Simulation summary

Calculations on a (11-20)-oriented surface of potassium hexafluoroiridate(V) (KIrF6) [R-3m] (d_slab = 15.2 Å) with HISS (remark: doubtful: it includes the strain energy of another functional's geometry) yield an E_surf of 0.05 J/m2.

Calculations on a (001)-oriented surface of ScFe4Si2 [P42/mnm] (d_slab = 7.4 Å) with r2SCAN yield a magnetic moment per atom of 1.29 μB/atom.

Calculations on a (001)-cut slab of WAl (film thickness ~12 Å, {100}-oriented with respect to the parent cubic axes, Si in place of the outermost Al) with PBEsol yield a mean nearest-neighbour distance of 2.628 Å, a separation of the outermost nuclei along the surface normal of 9.760 Å and a distance from a substituent to the closest unsubstituted atom of the slab of 2.566 Å.

With PBEsol+SOC, we obtain for the (001) surface of NdP5 [P21/m] (10.4 Å film) (remark: doubtful: the result may owe much to the strain of another method's geometry) an E_surf of 0.96 J/m2.

With MS-B86bl, we obtain for Ir_Co in CoPtNi2Al4 [P4mm] (sublattice concentration 1/4) a N(E) within ~0.4 eV of EF of 0.389 states/eV per atom, a spin polarization P close to the Fermi level of 7.34 %, a net magnetic moment of the simulation cell (spin only) of 1.321 μ_B and a maximum atom-resolved spin moment of 0.598 μ_B.

Calculations on ScPd2Cu [P4/mmm] with r2SCAN+D3(BJ)-ATM yield a N(E) within ~0.4 eV of EF of 0.358 states/eV per atom.

Calculations on Pb_Ge in post-perovskite magnesium metagermanate [Cmcm] (sublattice concentration 1/6) with vdW-DF-cx (remark: doubtful: it includes the strain energy of another functional's geometry) yield a substitution energy E_sub of 3.73 eV.

Calculations on In6TeS2Se3 [P3m1] with PET-OMat-S+D3(BJ) (machine-learned potential) yield a formation enthalpy of -0.47 eV/atom.